First-principles data

SnSiO4 (C2221, orthorhombic), (001)-plane biaxial strain: +1% by MACE-MPA-0 (machine-learned potential) => E_strain 0.409 meV per atom, avg. in-plane stress (+ = tension) 0.367 GPa
high quartz (SiO2), (10-10)-plane biaxial strain: -3% by non-SCC DFTB (tight binding) => E_strain 15.99 meV per atom, avg. in-plane stress (+ = tension) -6.574 GPa
SiGe7 (Amm2, orthorhombic), applied [100]–[010] shear of +3.6% by PBE => E_strain 3.219 meV per atom, σ_shear 1.260 GPa
SnGe3 (P-3m1, trigonal), (0001)-plane biaxial strain: +1.6% by GFN1-xTB (tight binding) => E_strain 4.458 meV per atom, avg. in-plane stress (+ = tension) 1.603 GPa
CdTeMoO6 (P-421m, tetragonal), +2% (001) biaxial strain, out-of-plane dimension fixed by PET-MAD-S 1.6+D3(BJ) (machine-learned potential) => E_strain 6.776 meV per atom, avg. in-plane stress (+ = tension) 3.728 GPa
beta-TaNO, +1.6% (010) biaxial strain, out-of-plane dimension fixed by PET-OMat-S (machine-learned potential) => E_strain 10.03 meV per atom, avg. in-plane stress (+ = tension) 8.919 GPa
cubic BaTiO3, (001)-plane biaxial strain: +1.2% by rigid-ion Morse (force field) => E_strain 2.304 meV per atom, avg. in-plane stress (+ = tension) 2.361 GPa
RuCuAl (F-43m, cubic), +3% (111) biaxial strain, out-of-plane dimension fixed by vdW-DF2 => E_strain 20.65 meV per atom, avg. in-plane stress (+ = tension) 6.289 GPa